MoZn3O6 [P3, no. 143] | r²SCAN | magnetic moment 0.00 μB/atom